Calculated properties

rev-vdW-DF2 gives O3 adsorbed on Rh(111) precovered with 1.9 (EtCp) per nm² (1.57 nm² cell) (remark: includes a transfer of charge that depends on the cell, and is probably overstated; an adsorbed state may be short-lived; only a state on top of the layer, and a chemisorbed one may have been missed; it may split as it lands) a longest O-O bond length in the adsorbate of 1.33 Å.